First-principles data

* amorphous Ge9Te71S20: r²SCAN+rVV10 (remark: a learned potential made the glass; the alloy has partly unmixed; its conductivities tend to be high) 300 K min. thermal conductivity (Cahill-Pohl) 0.25 W/m·K, high-T Cahill-Watson-Pohl minimum thermal conductivity 0.25 W/m·K, compressional wave velocity 2.23 km/s, transverse sound speed c_T 1.23 km/s
* non-crystalline Si0.61Zr0.21Ge0.18Ox: r²SCAN+rVV10 (remark: a learned potential made the glass) 300 K min. thermal conductivity (Cahill-Pohl) 0.90 W/m·K, high-T Cahill-Watson-Pohl minimum thermal conductivity 0.99 W/m·K, compressional wave velocity 4.77 km/s, transverse sound speed c_T 2.86 km/s
* non-crystalline SiNH (atomic ratio Si:N:H = 50:39:11, 2.552 g/cm3): r²SCAN+rVV10 (remark: a learned potential made the glass) 300 K min. thermal conductivity (Cahill-Pohl) 1.4 W/m·K, high-T Cahill-Watson-Pohl minimum thermal conductivity 1.9 W/m·K, compressional wave velocity 8.70 km/s, transverse sound speed c_T 5.10 km/s
* amorphous Si57Mg43 oxide: r²SCAN+rVV10 (remark: a learned potential made the glass) 300 K min. thermal conductivity (Cahill-Pohl) 1.2 W/m·K, high-T Cahill-Watson-Pohl minimum thermal conductivity 1.4 W/m·K, compressional wave velocity 6.49 km/s, transverse sound speed c_T 3.64 km/s